Calculations on HgAu$_3$LiHf (Cm, monoclinic) with HSE yield a theoretical band gap of 0.0 eV.
Calculations on a (001)-oriented slab of InPt$_3$Rh (about 8 Å thick ({110} on the underlying tetragonal axes), with Cd for the outermost In) with r²SCAN yield a DOS within ~0.2 eV of E$_F$ of 1.075 states/eV per atom.
With r²SCAN, we obtain for a neutral Cu vacancy (V$_{\mathrm{Cu}}$) in Al$_9$Cu$_2$Ir (P4/mmm, tetragonal) (48-atom cell) an average outward displacement of the defect's nearest neighbors of 0.005 Å and a maximum displacement of a host atom from its unrelaxed position of 0.060 Å.
With GW (G0W0 from r2SCAN), we obtain for V$_2$Pd$_3$S$_8$ (P$\bar{3}$m1, trigonal) a theoretical band gap of 2.1 eV.
Calculations on the (010) surface of TiV2WN2 (Imm2) (8.4 Å film) with v2-sregTM yield a DOS within ~0.2 eV of E$_F$ of 0.851 states/eV per atom.
Calculations on the (100) surface plane of B$_3$N$_2$P (I$\bar{4}$m2, tetragonal) (8.3 Å film) with GGA-PBEsol yield a work function φ of 4.5 eV.
With rVV10, we obtain for a 2D slab of Bi$_2$MgTe$_4$ (R$\bar{3}$m, rhombohedral) (2 layers) a cleavage energy E$_{cl}$ of 0.4 J/m².
Calculations on the (0001) surface plane of Ru$_3$Nb (P6$_3$/mmc, hexagonal) (4.3 Å film) with HSE yield a theoretical band gap of 0.0 eV. Experiment gives bulk Ru3Nb (phase not stated) a band gap of 0 eV (a metal, no gap).
With N12-SX, we obtain for a 2D slab of Bi$_2$S$_2$Se (R$\bar{3}$m, rhombohedral) (1 layer) a theoretical band gap of 1.8 eV.
Calculations on In at the Sb position (In$_{\mathrm{Sb}}$) in famatinite (Cu$_3$SbS$_4$) (1 in 4) with BEEF-vdW yield a DOS within ~0.4 eV of E$_F$ of 0.486 states/eV per atom.
Calculations on neutral antisite Pt on the Ga sublattice (Pt$_{\mathrm{Ga}}$) (site 2 of 3) in Ga$_4$Zn$_3$PtCa$_2$ (P$\bar{4}$m2, tetragonal) (30-atom cell) with GGA-PBEsol yield a DOS within ~0.4 eV of E$_F$ of 0.440 states/eV per atom.
Calculations on Ru at the Ir position (Ru$_{\mathrm{Ir}}$) (site 2 of 3) in Ir$_5$La$_2$B$_4$ (Fmmm, orthorhombic) (1 in 15) with GGA-PBEsol yield a DOS within ~0.4 eV of E$_F$ of 0.247 states/eV per atom.